Simulation summary

RPBE//rev-vdW-DF2 run on reaction AlH(acac)* → Al(acac)* + H* on Mo(110), acac: acetylacetonate (remark: no saddle, as the path falls straight to the products) finished: energy of the highest point on the proposed path relative to the adsorbed reactant = 0.19 eV
RPBE//rev-vdW-DF2 run on splitting of Ti(HF)(NH)F2* into Ti(NH)F2* + HF* on the mixed nitrogen/titanium-terminated TiN(100) surface (remark: freeing the products takes more than this barrier; no saddle, as the path falls straight to the products; a reactant or product has no intact minimum; the top lies below the separated reactants or products) finished: energy of the highest point on the proposed path relative to the adsorbed reactant = -0.19 eV
RPBE//rev-vdW-DF2 run on elementary step SiH2I* → SiHI* + H* on Si-terminated MoSi2(10-11) (hexagonal phase) (remark: the surface itself rearranges; no saddle, as the path falls straight to the products; the top lies below the separated reactants or products) finished: energy of the highest point on the proposed path relative to the adsorbed reactant = -0.06 eV
r²SCAN+rVV10//rev-vdW-DF2 run on loss of one H atom from adsorbed CH3C(CH)N to the surface, forming CH3C(C)N* and H*, on Al-terminated Al3Ta(110) (remark: the same calculation in rev-vdW-DF2 missed its lab check; no saddle, as the path falls straight to the products) finished: energy of the highest point on the proposed path relative to the adsorbed reactant = 1.47 eV
optB88-vdW//rev-vdW-DF2 run on loss of one I atom from adsorbed SiClI to the surface, forming SiCl* and I*, on Si-terminated NiSi2(111) (remark: the same calculation in rev-vdW-DF2 missed its lab check; no saddle, as the path falls straight to the products; the top lies below the separated reactants or products) finished: energy of the highest point on the proposed path relative to the adsorbed reactant = -0.04 eV
rev-vdW-DF2 run on reaction RhO(hfac)* → Rh(hfac)* + O* on Rh(211), hfac: hexafluoroacetylacetonate (remark: this method missed its lab check; the barrier may be far too high, as the path may not begin at the reactant's lowest pose; no saddle was found on the path) finished: energy of the highest point on the proposed path relative to the adsorbed reactant = 0.66 eV
optB88-vdW//rev-vdW-DF2 run on decomposition of surface-bound SiH(CH3)2 to surface-bound Si(CH3)2 and hydrogen adatom on Ir(111) (remark: the same calculation in rev-vdW-DF2 missed its lab check; no saddle was found on the path) finished: energy of the highest point on the proposed path relative to the adsorbed reactant = 0.00 eV
optB88-vdW//rev-vdW-DF2 run on RuCl* → Ru* + Cl* on O-precovered Ru(0001) (11.8 O/nm²), cell cross-section 1.02 nm^2 (remark: the same calculation in rev-vdW-DF2 missed its lab check on clean surfaces' barriers; the layer rearranges into a higher form than its reference, and a lower one may exist; no saddle, and the path may rise further; the top lies below the separated reactants or products) finished: energy of the highest point on the proposed path relative to the adsorbed reactant = 0.57 eV, peak energy of the proposed pathway relative to the adsorbed products at infinite separation = -0.04 eV
rev-vdW-DF2 run on loss of one H atom from adsorbed Si3H8 to the Co/Si-terminated CoSi(100) surface, leaving SiH3SiHSiH3* and H* (remark: this method missed its lab check; an adsorbate has partly split; it probably has a faster way to split; no saddle was found on the path) finished: energy of the highest point on the proposed path relative to the adsorbed reactant = 0.29 eV
RPBE//rev-vdW-DF2 run on transfer of the cyclo-CCHCHCHCH ligand from the W adatom of W(cyclo-CCHCHCHCH)* to the W(110) surface (remark: no saddle, and the path may rise further) finished: energy of the highest point on the proposed path relative to the adsorbed reactant = 0.46 eV
optB88-vdW//rev-vdW-DF2 run on elementary step *Al(CH3CH(CH2)CH3)2F → *Al(CH3CH(CH2)CH3)F + *CH3CH(CH2)CH3 over the Al–Co-terminated CoAl (110) facet (remark: the same calculation in rev-vdW-DF2 missed its lab check; an earlier saddle may be higher; no saddle was found on the path) finished: energy of the highest point on the proposed path relative to the adsorbed reactant = 0.10 eV, top of the proposed energy profile, with the gas-phase reactant as the zero of energy = -2.00 eV
optB88-vdW//rev-vdW-DF2 run on splitting of SiI2CH2CHCH2* into CH2CHCH2* + SiI2* on the mixed nickel/silicon-terminated NiSi(111) surface (remark: the same calculation in rev-vdW-DF2 missed its lab check; no saddle was found on the path) finished: energy of the highest point on the proposed path relative to the adsorbed reactant = 1.33 eV
RPBE//rev-vdW-DF2 run on reaction Al(Me-amd)(CH3)2* → Al(Me-amd)(CH3)* + CH3* on Al-terminated θ-CuAl2(001), Me-amd: N,N'-dimethylacetamidinate (remark: no saddle, as the path falls straight to the products) finished: energy of the highest point on the proposed path relative to the adsorbed reactant = 0.46 eV, top of the proposed energy profile, with the gas-phase reactant as the zero of energy = 0.46 eV
RPBE//rev-vdW-DF2 run on dissociation of Al(N(CH3)2)2I* into Al(N(CH3)2)2* and I* on Al/Sc-terminated Al3Sc(111) (remark: no saddle, as the path falls straight to the products; the top lies below the separated reactants or products) finished: energy of the highest point on the proposed path relative to the adsorbed reactant = -0.10 eV, top of the proposed energy profile, with the gas-phase reactant as the zero of energy = -0.68 eV
optB88-vdW//rev-vdW-DF2 run on the reaction AlH2(Cp)* → AlH2* + (Cp)* on Al/Ni-terminated NiAl(110) (remark: the same calculation in rev-vdW-DF2 missed its lab check; no saddle was found on the path) finished: energy of the highest point on the proposed path relative to the adsorbed reactant = 0.61 eV, top of the proposed energy profile, with the gas-phase reactant as the zero of energy = -1.33 eV
RPBE//rev-vdW-DF2 run on the reaction MoN(CO)3* → MoN(CO)2* + CO* on Mo/N-terminated β-Mo2N(001) (remark: no saddle, and the path may rise further) finished: energy of the highest point on the proposed path relative to the adsorbed reactant = 0.47 eV